With r2SCAN+rVV10, we obtain for Br<sub>2</sub>PtSe [P2<sub>1</sub>/m] a V/N of 26 A^3/atom.